* BeHg2ZnS4 in P3m1, No. 156: PBEsol lowest optical phonon at the zone centre (negative if imaginary) 18.24 cm⁻¹
* Nb3Se in Pm-3n, No. 223: HSE12s+SOC volume 16.6 Å³ per atom
* Ba2Pt3Ga in Pmm2, No. 25: PBEsol density of states within about 0.2 eV of the Fermi level 0.530 states/eV per atom, shear modulus (Hill average) 21.97 GPa, Young's modulus (Hill average) 59.86 GPa, Poisson's ratio (Hill average) 0.362, longitudinal speed of sound in a polycrystal 3.165 km/s, transverse speed of sound in a polycrystal 1.470 km/s
* ordered Cs2S0.5Se0.5 in R-3m, No. 166: PBEsol elastic constant C33 21.30 GPa, elastic constant C44 6.89 GPa, Poisson's ratio (Hill average) 0.326, longitudinal speed of sound in a polycrystal 2.378 km/s, transverse speed of sound in a polycrystal 1.208 km/s, elastic Debye temperature 113.4 K
* ZrO2 in C2/m: r2SCAN static permittivity 15.9 [experiment: ZrO2 (phase not stated): static permittivity = 25]
* Ga3AlAsSb3 in Pmm2, No. 25: HISS+SOC calculated band gap 0.94 eV
* LiLaTe2 in P3m1, on the lattice of LiYTe2: HSE06 calculated band gap 1.81 eV
* La5YO9 in P31m, No. 157: PBEsol energy of formation -3.48 eV per atom
* Mg3Ga2O6 in R3m: r²SCAN+D3(BJ)-ATM calculated band gap 3.29 eV
* Zr2CuAs4 in P-4m2, No. 115, ε_biax = -0.75% in the (001) plane: MACE-MPA-0 (machine-learned potential) lowest optical phonon at the zone centre (negative if imaginary) 82.06 cm⁻¹
* GaB2NAs2 in P3m1, No. 156: r2SCAN volume 13.1 Å³ per atom
* Ga3AlPBi3 in Pmm2, No. 25, in the Ga3AlPSb3 lattice: r2SCAN density of states within about 0.2 eV of the Fermi level 0.025 states/eV per atom
* SrLuAgSe3 in Cmcm: SevenNet-0 (machine-learned potential) (remark: without LO-TO splitting) top optical phonon 170 cm⁻¹
* Mg4TiSiO8 in F-43m: LDA calculated band gap 4.77 eV
* PbFe2S4 in I4/m, No. 87: r2SCAN calculated smallest direct gap 1.233 eV
* Rh2CuGa in Fm-3m, No. 225: r2SCAN energy of formation -0.41 eV per atom